First-principles data

As measured, unstrained SeO2 (P42/mbc) has a refractive index of 1.76 (at 589 nm). With rev-vdW-DF2, we obtain for selenium(IV) oxide (space group Pmc2_1, No. 26) ((100)-plane biaxial strain: +1.5%) (remark: doubtful: it relaxed to a cell whose proportions differ from the given one's by over 8%) a photon energy at which the absorption coefficient reaches 10 μm⁻¹ of 3.816 eV, a reflectance at 589 nm of 16.19 %, a refractive index n (λ = 589 nm) of 2.347, an extinction coefficient κ (λ = 589 nm) of 0.000, a refractive index n (λ = 193 nm) of 1.729 and an extinction coefficient κ (λ = 193 nm) of 1.559.
With DFT-HSE06, we obtain for potassium tetratitanate (space group C2/m, No. 12) (at a pressure of 12 GPa) a distance from Ti to its farthest first-shell neighbor of 2.199 Å and a change in cell volume of -11.88 %.
Calculations on Bi4 Br2 O6 Sr1 (space group I4/mmm, No. 139) with rVV10 (remark: without LO-TO splitting) yield an ω_max(Γ) of 448 cm⁻¹.
Calculations on Ga2Al3N5 (space group Imm2) with DFT-HSE06 yield a distance from Al to its farthest first-shell neighbor of 1.895 Å.
With r2SCAN+D3(BJ), we obtain for C13H6S12 (space group P-1, No. 2) a harmonic mean of the directional hole effective masses of 1.251 m₀.
Calculations on MgLa2FeO6 (space group C2/m) (at 6 GPa) with DFT-HSE06 yield a maximum site-projected spin moment of 1.929 Bohr magnetons.
Calculations on Zr2Ta2C3 (space group C2/m) with MACE-MPA-0 (machine-learned potential) yield an atomic volume of 13.5 Å³/atom.
Calculations on Gd1 Sn3 (space group Pm-3m, No. 221) with HSE12s (remark: not the ground state) yield a D(E) averaged from about 0.2 eV below to about 0.2 eV above E_F of 0.427 states/eV per atom and a maximum site-projected spin moment of 7.133 Bohr magnetons.
With DFT-HSE06, we obtain for Ge3 N4 O2 Si1 (space group P1, No. 1) (+4.5% equibiaxial strain in (001), other strain components zero) a nearest-neighbor distance averaged over all atoms of 1.753 Å, a minimum first-shell distance around N of 1.764 Å and a distance from N to its farthest first-shell neighbor of 1.877 Å.
Calculations on Ga2Al5P7 (space group R3m) with DFT-HSE06 yield an atomic volume of 20.4 Å³/atom.
Calculations on γ-TiCu (under +1.5% shear between [110] and [001]) with DFT-r2SCAN yield a D(E) averaged from about 0.2 eV below to about 0.2 eV above E_F of 0.580 states/eV per atom, a mean magnitude of the group velocity on the Fermi surface of 3.848 10⁵ m/s, a strain energy per atom of 0.842 meV atom⁻¹ and a stress in shear of 1.304 GPa.
Calculations on Bi1 La1 Na2 S4 (space group P-1, No. 2) (-3% [001] uniaxial strain) with DFT-r2SCAN yield a computed VBM–CBM gap of 2.73 eV.
With DFT-r2SCAN, we obtain for Ag1 Cu4 Pt2 Ru1 (space group R-3m, No. 166) an atomic volume of 13.5 Å³/atom.
With SevenNet-l3i5 (machine-learned potential), we obtain for Cd2 In1 Na1 S4 (space group Pmm2, No. 25) an atomic volume of 27.1 Å³/atom.
Calculations on FeCo2PtN (space group P4/mmm) with MACE-MPA-0 (machine-learned potential) yield an atomic volume of 10.9 Å³/atom.
Calculations on Hf1 Rb4 S4 (space group I-42m, No. 121) (at a pressure of 2 GPa) with DFT-PBEsol yield an atomic volume of 35.3 Å³/atom.